Task: estimate the HSE06 ΔSCF on r²SCAN+rVV10 geometries result for a Hf atom (bonded to 4 Cl, and to 2 O of the surface) of intact adsorbed HfCl4 on clean monoclinic HfO2(001) surface (θ = 0.95 nm⁻²) (remark: its lab check passed, but had no case like this; the surface is metastable, as it has a lower form; partly dissociated, with a bond stretched by over 18%; its calibration, in a metal, may not carry over; a bond of the surface opens; less sure for a transition metal in a compound).
Answer: Hf 4f7/2 BE (vs. E_vac of the adsorbate-free surface, one-point calibration to experiment) 22.41 eV

Task: estimate the DD-r²SCAN result for F on C's site next to Ga on Si's site in 4H-SiC (P63mc) (in its lowest form at each charge) (remark: not checked against measurements).
Answer: relaxation volume (charge state +2, electron reservoir at the VBM) 6.9 Å³, relaxation volume ΔV_rel of the +2 charge state, Fermi energy at the conduction band edge 7.9 Å³, gradient of formation energy against tensile biaxial strain, (001) plane, charge +2, p-type limit (EF at VBM) -225 meV/%, strain derivative of the defect formation energy for uniaxial stress along [100] (tensile strain positive), charge state +2, EF at the VBM, minimum over defect orientations -91 meV/% and max ∂E_form/∂ε for [100] uniaxial stress, tension positive, maximum taken over orientations, charge state q = +2, εF = VBM -88 meV/%